First-principles data

At the r2SCANh level, Rb7NbBi2Sb2 (P21) shows an energy of formation of -0.49 eV/atom.
At the DFT (r2SCAN) level, La12Sc7Ga12SbO48 (R-3) shows a calculated least direct gap of 2.00 eV.
According to r2SCAN+rVV10, Be13SnTe14 (P3m1) has a shear modulus of 40 GPa and a Young's modulus of 97 GPa.
At the DFT (r2SCAN) level, the (001) surface of NaCu2Ga8 (I4/mmm) shows a work function of 3.27 eV.
At the DFT (r2SCAN) level, ThHTe (P4/nmm) shows a density of 9.38 g/cm³, an energy above competing phases of 81 meV/atom, a cohesive energy of 4.51 eV/atom and a states at Fermi level of 0.54 per eV per atom.
According to r2SCAN, harmonic, ScPt2In2 (P63/mmc) (element: Sc) has a lowest optical phonon at Γ (negative if imaginary) by r2SCAN of 32 cm⁻¹, a highest phonon at Γ without the LO shift by r2SCAN of 161 cm⁻¹, a lowest phonon among the waves that double the cell (negative if imaginary) by r2SCAN of 19 cm⁻¹, a most imaginary phonon (negative, or 0 if there is none) by r2SCAN of 0 cm⁻¹, a top of the phonon spectrum by r2SCAN of 181 cm⁻¹ and a mean phonon frequency by r2SCAN of 114 cm⁻¹.
At the DFT (r2SCAN) level, Ca2Y6SbSe7 (P63/mmc) shows a net moment of 0.00 μB/atom.
According to hybrid DFT (HSE06), Sn2GeRuS4 (P1) (temperature: 300) has a lattice thermal conductivity along c at 300 K by the Boltzmann equation in HSE06 of 10.38 W/(m K).
At the r2SCAN+rVV10 level, NiPSe (Pbcn) shows a bulk modulus of 69 GPa.
At the DFT (r2SCAN) level, NaBaAg (Cmcm) shows a net moment of 0.00 μB/atom.
According to HSE06+D3, Sn(PF6)2 (Fd-3m) has an energy of formation of -2.60 eV/atom.
According to DFT (r2SCAN), Cu2GaBS4 (I-4) has a lattice thermal conductivity along a at 300 K by the Boltzmann equation in r2SCAN of 6.73 W/(m K), a lattice thermal conductivity along b at 300 K by the Boltzmann equation in r2SCAN of 6.73 W/(m K), a lattice thermal conductivity along c at 300 K by the Boltzmann equation in r2SCAN of 7.14 W/(m K), a free path beyond which half of the heat is carried at 300 K by the Boltzmann equation in r2SCAN of 122.4 nm, a mean lattice thermal conductivity with one isotope of each element at 300 K by the Boltzmann equation in r2SCAN of 6.95 W/(m K) and a share of the heat-carrying phonons' scattering that is by four-phonon collisions at 300 K by the Boltzmann equation in r2SCAN of 9.5 %.
According to DFT (r2SCAN), MgMnS2 (P-4m2) has a density of 2.70 g/cm³, an energy above competing phases of 21 meV/atom and a cohesive energy of 4.09 eV/atom.
At the r2SCANh level, SrRu2Rh2B4 (P-4) shows a net moment of 0.00 μB/atom.
At the hybrid DFT (HSE06) level, MgHfSe2 (P63/mmc) shows a calculated least direct gap of 1.17 eV.
According to DFT (r2SCAN), SrGe8O2(10-13) (P-3m1) has a surface energy of 1.04 J/m2.